ZnIn2Se4 (space group P-42m), neutral Se-site vacancy, 28-atom simulation cell; r²SCAN; mean outward shift of the defect site's first shell of neighbours: -0.106 Å; largest shift of a host atom: 0.575 Å
Hf2Zr2Al2C5 (space group Cm), Si at the Al position (4-fold site), substituted fraction x = 1/6; PBEsol; substitution energy: -0.15 eV